Calculations on a C atom (in C3NiO3; bonded to O and Ni) of reacted Ni(CO)4 (split into C3NiO3 (on Al and Ni) and CO (on Ni)) on bare NiAl(110) surface (coverage 1.08 per nm²) with RPBE ΔSCF on r²SCAN+rVV10 geometries (remark: not checked against measurements; other products may be lower) yield a ΔBE(C 1s) vs. C bonded to O and Ni in Ni(CO)4(g), bare-surface work function added of -3.09 eV.
Calculations on a C atom (bonded to H, 2 C and Ru; one of 5 alike) of intact adsorbed (2,4-dimethylpentadienyl)(ethylcyclopentadienyl)ruthenium on 0.25 ML O(hcp)/Ru(0001)-(2×2) (coverage 0.99 per nm²) with RPBE ΔSCF on r²SCAN+rVV10 geometries (remark: not checked against measurements) yield a core-level C 1s binding-energy shift (relative to C bonded to H, 2 C and Ru in gaseous Ru(EtCp)(dmpd), 1.43, 1.43 and 2.18 Å from its heavy neighbours, after adding the adsorbate-free surface's work function) of 0.19 eV.